Formula & Symmetry & Case & Functional & Remark & Result \\
\hline
SiO2/Si(001) stack & - & Si atom (bonded to 3 O at 1.61 to 1.62 Å and 1 B at 2.09 Å; bonded to the added B; 0.3 Å into the Si from the interface) at a Si dangling bond (backed by three Si, a model of the Pb1 centre) with B in place of the Si (charge 0; 1.1 Å into the Si from the interface) in a stack & HSE06 ΔSCF & atoms' shifts narrowly missed their lab check; one small model of the interface; the frozen core made Si's shifts 12% too large in test molecules & Si 2p CLS vs. the same atom with the defect absent -0.08 eV \\
SiO2 on the polar faces of 4H-SiC & - & Si atom (bonded to 4 C at 1.84 to 1.88 Å; bonded to the added C; 5.8 Å into the 4H-SiC from the interface at the Si face (0001) of 4H-SiC) at interstitial C (charge +1; spin moment 1 μB; 6.8 Å into the 4H-SiC from the interface at the Si face (0001) of 4H-SiC) in a stack & HSE06 ΔSCF & atoms' shifts narrowly missed their lab check; one small model of the interface; the mean of any spin-split line; the frozen core made Si's shifts 12% too large in test molecules & ΔBE(Si 2p) vs. the interior average of defect-free 4H-SiC 0.51 eV \\
4H-carborundum & P6_3mc & boron atom occupying a carbon lattice site next to a sulfur atom occupying a carbon lattice site (B_C–S_C), 4H polytype, charge -1, on the C site with 4 Si at 1.88 to 1.90 Å and the C site with 4 Si at 1.89 Å, atom: Si with 2 C at 1.85 to 1.86 Å, 1 B at 1.87 Å and 1 S at 2.18 Å, 1.9 Å from the defect & HSE06 ΔSCF on r²SCAN geometries & such values missed their lab check; the frozen core may make Si's shifts 10 to 20% too large & Si 2p BE shift referenced to the same crystallographic site in the pristine host -0.56 eV; Si 2p core-level binding energy shift relative to the average over Si sites in the perfect crystal -0.54 eV \\